G0W0@ωB97X-D3(BJ)//ωB97X-D3(BJ) run on gaseous Te(OMe)2, name: dimethoxotellurium (remark: not checked against measurements) finished: ionization energy of occupied level 8, counted from the highest, degenerate levels grouped = 16.2 eV, ionization energy of occupied level 9, counted from the highest, degenerate levels grouped = 19.5 eV, ionization energy of occupied level 10, counted from the highest, degenerate levels grouped = 22.3 eV, ionization energy of occupied level 11, counted from the highest, degenerate levels grouped = 22.6 eV, ionization energy of occupied level 12, counted from the highest, degenerate levels grouped = 30.8 eV
G0W0@ωB97X-D3(BJ)//ωB97X-D3(BJ) run on gaseous SnMe3(NHtBu), name: (tert-butylamido)trimethyltin (remark: not checked against measurements) finished: ionization energy of occupied level 8, counted from the highest, degenerate levels grouped = 14.1 eV, ionization energy of occupied level 9, counted from the highest, degenerate levels grouped = 14.7 eV, ionization energy of occupied level 10, counted from the highest, degenerate levels grouped = 15.1 eV, ionization energy of occupied level 11, counted from the highest, degenerate levels grouped = 15.8 eV, ionization energy of occupied level 12, counted from the highest, degenerate levels grouped = 18.1 eV, ionization energy of occupied level 13, counted from the highest, degenerate levels grouped = 22.0 eV
G0W0@ωB97X-D3(BJ)//ωB97X-D3(BJ) run on gaseous GaMe3(PMe3), name: trimethyl(trimethylphosphine)gallium (remark: not checked against measurements) finished: ionization energy of occupied level 8, counted from the highest, degenerate levels grouped = 15.5 eV, ionization energy of occupied level 9, counted from the highest, degenerate levels grouped = 15.9 eV, ionization energy of occupied level 10, counted from the highest, degenerate levels grouped = 18.5 eV, ionization energy of occupied level 11, counted from the highest, degenerate levels grouped = 20.7 eV, ionization energy of occupied level 12, counted from the highest, degenerate levels grouped = 21.2 eV, ionization energy of occupied level 13, counted from the highest, degenerate levels grouped = 23.2 eV
G0W0@ωB97X-D3(BJ)//ωB97X-D3(BJ) run on gaseous TeMe(SMe), name: (methanethiolato)(methyl)tellurium (remark: not checked against measurements) finished: ionization energy of occupied level 8, counted from the highest, degenerate levels grouped = 17.9 eV, ionization energy of occupied level 9, counted from the highest, degenerate levels grouped = 20.9 eV, ionization energy of occupied level 10, counted from the highest, degenerate levels grouped = 23.0 eV, ionization energy of occupied level 11, counted from the highest, degenerate levels grouped = 24.3 eV
G0W0@ωB97X-D3(BJ)//ωB97X-D3(BJ) run on gaseous InH2(NHtBu), name: (tert-butylamido)dihydridoindium (remark: not checked against measurements) finished: ionization energy of occupied level 8, counted from the highest, degenerate levels grouped = 14.5 eV, ionization energy of occupied level 9, counted from the highest, degenerate levels grouped = 15.3 eV, ionization energy of occupied level 10, counted from the highest, degenerate levels grouped = 15.9 eV, ionization energy of occupied level 11, counted from the highest, degenerate levels grouped = 18.2 eV, ionization energy of occupied level 12, counted from the highest, degenerate levels grouped = 22.3 eV, ionization energy of occupied level 13, counted from the highest, degenerate levels grouped = 23.2 eV
G0W0@ωB97X-D3(BJ)//ωB97X-D3(BJ) run on gaseous GaCl(NH3), name: amminechlorogallium (remark: not checked against measurements) finished: ionization energy of occupied level 8, counted from the highest, degenerate levels grouped = 25.6 eV, ionization energy of occupied level 9, counted from the highest, degenerate levels grouped = 25.9 eV, ionization energy of occupied level 10, counted from the highest, degenerate levels grouped = 28.7 eV
G0W0@ωB97X-D3(BJ)//ωB97X-D3(BJ) run on gaseous AlCl2(NEtMe), name: dichloro(ethylmethylamido)aluminium (remark: not checked against measurements) finished: ionization energy of occupied level 8, counted from the highest, degenerate levels grouped = 13.4 eV, ionization energy of occupied level 9, counted from the highest, degenerate levels grouped = 14.2 eV, ionization energy of occupied level 10, counted from the highest, degenerate levels grouped = 15.0 eV, ionization energy of occupied level 11, counted from the highest, degenerate levels grouped = 15.2 eV, ionization energy of occupied level 12, counted from the highest, degenerate levels grouped = 16.0 eV, ionization energy of occupied level 13, counted from the highest, degenerate levels grouped = 16.8 eV
G0W0@ωB97X-D3(BJ)//ωB97X-D3(BJ) run on gaseous ZnCl2(CO), name: carbonyldichlorozinc (remark: not checked against measurements) finished: ionization energy of occupied level 8, counted from the highest, degenerate levels grouped = 18.5 eV, ionization energy of occupied level 9, counted from the highest, degenerate levels grouped = 21.0 eV, ionization energy of occupied level 10, counted from the highest, degenerate levels grouped = 24.4 eV, ionization energy of occupied level 11, counted from the highest, degenerate levels grouped = 24.8 eV, ionization energy of occupied level 12, counted from the highest, degenerate levels grouped = 37.2 eV
G0W0@ωB97X-D3(BJ)//ωB97X-D3(BJ) run on gaseous SnBrI, name: bromoiodotin (remark: not checked against measurements) finished: ionization energy of occupied level 8, counted from the highest, degenerate levels grouped = 23.7 eV
G0W0@ωB97X-D3(BJ)//ωB97X-D3(BJ) run on gaseous Zn(NHMe)2, name: bis(methylamido)zinc (remark: not checked against measurements) finished: ionization energy of occupied level 8, counted from the highest, degenerate levels grouped = 15.5 eV, ionization energy of occupied level 9, counted from the highest, degenerate levels grouped = 16.8 eV, ionization energy of occupied level 10, counted from the highest, degenerate levels grouped = 16.9 eV, ionization energy of occupied level 11, counted from the highest, degenerate levels grouped = 17.3 eV, ionization energy of occupied level 12, counted from the highest, degenerate levels grouped = 21.2 eV, ionization energy of occupied level 13, counted from the highest, degenerate levels grouped = 21.3 eV
G0W0@ωB97X-D3(BJ)//ωB97X-D3(BJ) run on gaseous MeCHO, name: acetaldehyde (remark: not checked against measurements) finished: ionization energy of occupied level 8, counted from the highest, degenerate levels grouped = 24.6 eV, ionization energy of occupied level 9, counted from the highest, degenerate levels grouped = 32.5 eV
G0W0@ωB97X-D3(BJ)//ωB97X-D3(BJ) run on gaseous BBr2I, name: dibromoiodoborane (remark: not checked against measurements) finished: ionization energy of occupied level 8, counted from the highest, degenerate levels grouped = 21.8 eV, ionization energy of occupied level 9, counted from the highest, degenerate levels grouped = 24.5 eV, ionization energy of occupied level 10, counted from the highest, degenerate levels grouped = 25.5 eV
G0W0@ωB97X-D3(BJ)//ωB97X-D3(BJ) run on gaseous MgCl(NiPr2), name: chloro(diisopropylamido)magnesium (remark: not checked against measurements) finished: ionization energy of occupied level 8, counted from the highest, degenerate levels grouped = 12.9 eV, ionization energy of occupied level 9, counted from the highest, degenerate levels grouped = 14.0 eV, ionization energy of occupied level 10, counted from the highest, degenerate levels grouped = 14.5 eV, ionization energy of occupied level 11, counted from the highest, degenerate levels grouped = 15.0 eV, ionization energy of occupied level 12, counted from the highest, degenerate levels grouped = 15.7 eV, ionization energy of occupied level 13, counted from the highest, degenerate levels grouped = 16.5 eV
G0W0@ωB97X-D3(BJ)//ωB97X-D3(BJ) run on gaseous Sb(NH2)3, name: triamidoantimony (remark: not checked against measurements) finished: ionization energy of occupied level 8, counted from the highest, degenerate levels grouped = 16.3 eV, ionization energy of occupied level 9, counted from the highest, degenerate levels grouped = 17.8 eV, ionization energy of occupied level 10, counted from the highest, degenerate levels grouped = 25.9 eV, ionization energy of occupied level 11, counted from the highest, degenerate levels grouped = 26.6 eV
G0W0@ωB97X-D3(BJ)//ωB97X-D3(BJ) run on gaseous ZnMe(tBu), name: (tert-butyl)(methyl)zinc (remark: not checked against measurements) finished: ionization energy of occupied level 8, counted from the highest, degenerate levels grouped = 15.2 eV, ionization energy of occupied level 9, counted from the highest, degenerate levels grouped = 16.1 eV, ionization energy of occupied level 10, counted from the highest, degenerate levels grouped = 16.5 eV, ionization energy of occupied level 11, counted from the highest, degenerate levels grouped = 17.9 eV, ionization energy of occupied level 12, counted from the highest, degenerate levels grouped = 21.6 eV, ionization energy of occupied level 13, counted from the highest, degenerate levels grouped = 22.0 eV
G0W0@ωB97X-D3(BJ)//ωB97X-D3(BJ) run on gaseous c-C4H8, name: cyclobutane (remark: not checked against measurements) finished: ionization energy of occupied level 8, counted from the highest, degenerate levels grouped = 21.5 eV, ionization energy of occupied level 9, counted from the highest, degenerate levels grouped = 26.3 eV
G0W0@ωB97X-D3(BJ)//ωB97X-D3(BJ) run on gaseous Zn(Me-amd)2, name: bis(N,N'-dimethylacetamidinato)zinc (remark: not checked against measurements) finished: ionization energy of occupied level 8, counted from the highest, degenerate levels grouped = 14.1 eV, ionization energy of occupied level 9, counted from the highest, degenerate levels grouped = 14.1 eV, ionization energy of occupied level 10, counted from the highest, degenerate levels grouped = 14.4 eV, ionization energy of occupied level 11, counted from the highest, degenerate levels grouped = 14.4 eV, ionization energy of occupied level 12, counted from the highest, degenerate levels grouped = 14.4 eV, ionization energy of occupied level 13, counted from the highest, degenerate levels grouped = 15.1 eV
G0W0@ωB97X-D3(BJ)//ωB97X-D3(BJ) run on gaseous InF3(NCMe), name: (acetonitrile)trifluoroindium (remark: not checked against measurements) finished: ionization energy of occupied level 8, counted from the highest, degenerate levels grouped = 19.3 eV, ionization energy of occupied level 9, counted from the highest, degenerate levels grouped = 25.3 eV, ionization energy of occupied level 10, counted from the highest, degenerate levels grouped = 26.8 eV, ionization energy of occupied level 11, counted from the highest, degenerate levels grouped = 31.0 eV, ionization energy of occupied level 12, counted from the highest, degenerate levels grouped = 34.4 eV
G0W0@ωB97X-D3(BJ)//ωB97X-D3(BJ) run on gaseous GaMe3(SMe2), name: (dimethyl sulfide)trimethylgallium (remark: not checked against measurements) finished: ionization energy of occupied level 8, counted from the highest, degenerate levels grouped = 15.4 eV, ionization energy of occupied level 9, counted from the highest, degenerate levels grouped = 16.1 eV, ionization energy of occupied level 10, counted from the highest, degenerate levels grouped = 20.4 eV, ionization energy of occupied level 11, counted from the highest, degenerate levels grouped = 21.0 eV, ionization energy of occupied level 12, counted from the highest, degenerate levels grouped = 21.5 eV, ionization energy of occupied level 13, counted from the highest, degenerate levels grouped = 23.6 eV
G0W0@ωB97X-D3(BJ)//ωB97X-D3(BJ) run on gaseous ZnCl2(C2H4), name: dichloro(ethylene)zinc (remark: not checked against measurements) finished: ionization energy of occupied level 8, counted from the highest, degenerate levels grouped = 16.2 eV, ionization energy of occupied level 9, counted from the highest, degenerate levels grouped = 17.6 eV, ionization energy of occupied level 10, counted from the highest, degenerate levels grouped = 18.1 eV, ionization energy of occupied level 11, counted from the highest, degenerate levels grouped = 18.1 eV, ionization energy of occupied level 12, counted from the highest, degenerate levels grouped = 21.0 eV, ionization energy of occupied level 13, counted from the highest, degenerate levels grouped = 24.1 eV
G0W0@ωB97X-D3(BJ)//ωB97X-D3(BJ) run on gaseous TeI4, name: tellurium tetraiodide (remark: not checked against measurements) finished: ionization energy of occupied level 8, counted from the highest, degenerate levels grouped = 13.0 eV, ionization energy of occupied level 9, counted from the highest, degenerate levels grouped = 13.6 eV, ionization energy of occupied level 10, counted from the highest, degenerate levels grouped = 19.2 eV, ionization energy of occupied level 11, counted from the highest, degenerate levels grouped = 20.6 eV, ionization energy of occupied level 12, counted from the highest, degenerate levels grouped = 20.8 eV, ionization energy of occupied level 13, counted from the highest, degenerate levels grouped = 22.1 eV
G0W0@ωB97X-D3(BJ)//ωB97X-D3(BJ) run on gaseous AlCl3(thf), name: trichloro(tetrahydrofuran)aluminium (remark: not checked against measurements) finished: ionization energy of occupied level 8, counted from the highest, degenerate levels grouped = 13.7 eV, ionization energy of occupied level 9, counted from the highest, degenerate levels grouped = 14.1 eV, ionization energy of occupied level 10, counted from the highest, degenerate levels grouped = 14.1 eV, ionization energy of occupied level 11, counted from the highest, degenerate levels grouped = 15.2 eV, ionization energy of occupied level 12, counted from the highest, degenerate levels grouped = 15.8 eV, ionization energy of occupied level 13, counted from the highest, degenerate levels grouped = 16.4 eV
G0W0@ωB97X-D3(BJ)//ωB97X-D3(BJ) run on gaseous In(hmds), name: (bis(trimethylsilyl)amido)indium (remark: not checked against measurements) finished: ionization energy of occupied level 8, counted from the highest, degenerate levels grouped = 13.4 eV, ionization energy of occupied level 9, counted from the highest, degenerate levels grouped = 13.9 eV, ionization energy of occupied level 10, counted from the highest, degenerate levels grouped = 14.2 eV, ionization energy of occupied level 11, counted from the highest, degenerate levels grouped = 14.5 eV, ionization energy of occupied level 12, counted from the highest, degenerate levels grouped = 14.9 eV, ionization energy of occupied level 13, counted from the highest, degenerate levels grouped = 16.0 eV
G0W0@ωB97X-D3(BJ)//ωB97X-D3(BJ) run on gaseous InHFCl, name: chlorofluorohydridoindium (remark: not checked against measurements) finished: ionization energy of occupied level 8, counted from the highest, degenerate levels grouped = 24.4 eV, ionization energy of occupied level 9, counted from the highest, degenerate levels grouped = 26.1 eV, ionization energy of occupied level 10, counted from the highest, degenerate levels grouped = 26.4 eV, ionization energy of occupied level 11, counted from the highest, degenerate levels grouped = 34.8 eV
G0W0@ωB97X-D3(BJ)//ωB97X-D3(BJ) run on gaseous SbCl2(OSiMe3), name: dichloro(trimethylsiloxo)antimony (remark: not checked against measurements) finished: ionization energy of occupied level 8, counted from the highest, degenerate levels grouped = 13.0 eV, ionization energy of occupied level 9, counted from the highest, degenerate levels grouped = 13.7 eV, ionization energy of occupied level 10, counted from the highest, degenerate levels grouped = 14.1 eV, ionization energy of occupied level 11, counted from the highest, degenerate levels grouped = 14.5 eV, ionization energy of occupied level 12, counted from the highest, degenerate levels grouped = 14.7 eV, ionization energy of occupied level 13, counted from the highest, degenerate levels grouped = 16.1 eV